{"formula": "Co2Pt", "sg": "I41/amd", "case": "(001) surface, 5.5 Å film", "xc": "N12", "remark": "doubtful", "magnetic moment [μB/atom]": 1.33}
{"formula": "intermetallic Sc2Cu4Al5Ga", "sg": "Cmmm", "xc": "PET-OMat-S (machine-learned potential)", "bulk modulus [GPa]": 98}
{"formula": "Sb2STe2", "sg": "Pm", "xc": "MACE-MPA-0+D3(BJ) (machine-learned potential)", "bulk modulus [GPa]": 30}
{"formula": "V2CrGaO6 (vanadium chromium gallium oxide)", "sg": "R3", "case": "neutral native vanadium interstitial, simulation box of 40 atoms", "xc": "DFT-PBEsol", "density of states within about 0.4 eV of the Fermi level [states/eV per atom]": 0.462, "spin polarisation near the Fermi level [%]": 80.48, "net spin moment of the cell [μB]": 7, "largest spin moment on one atom [μB]": 2.030}
{"formula": "RuNbO4", "sg": "P-421m", "case": "(100) surface, 7.2 Å film", "xc": "SG4", "surface energy [J/m2]": 1.48}
{"formula": "intermetallic Hf2MnRh", "sg": "Fm-3m", "case": "(110) surface plane, d_slab = 11.2 Å", "xc": "EV93", "work function [eV]": 3.68}
{"formula": "Mg6Ga5Al", "sg": "Immm", "case": "(001) surface, 12.8 Å film", "xc": "DFT-r2SCAN", "density of states within about 0.2 eV of the Fermi level [states/eV per atom]": 0.351}
{"formula": "ZrTiSi2Se2", "sg": "P4mm", "case": "neutral selenium-on-silicon antisite defect, simulation box of 24 atoms", "xc": "DFT-HSE06", "calculated gap between filled and empty levels [eV]": 0.000}